Calculated properties

Task: estimate the DFT (r2SCAN) result for a Zn atom (bonded to 4 O; 3.84 Å from the defect) at an O vacancy holding two H (charge +2; as one H on metal and a hydroxyl; the missing O was bonded to 2 In, 1 Ga and 1 Zn; nearest metals In at 2.2 Å, Zn at 2.2 Å, In at 2.3 Å, Ga at 2.3 Å and In at 3.4 Å) in amorphous In-Ga-Zn oxide (In:Ga:Zn = 5:1:3) (remark: such values missed their lab check; a learned potential made the glass).
Answer: C_Q (e²qQ/h) of ⁶⁷Zn -21.2 MHz and ηQ 0.84

Task: estimate the HSE06 on r2SCAN geometries result for a Zn atom (bonded to 3 O and 1 H; to 4 O without the defect; 1.87 Å from the defect) at an O vacancy holding one H (charge +1; as H on metal; the missing O was bonded to 2 Ga and 1 Zn; nearest metals Ga at 1.7 Å, Zn at 2.1 Å, Ga at 2.4 Å, Zn at 3.5 Å and Zn at 3.6 Å) in amorphous oxide with a metal composition of In:Ga:Zn = 1:1:2 (remark: such values missed their lab check; a learned potential made the glass).
Answer: C_Q (e²qQ/h) of ⁶⁷Zn 22.3 MHz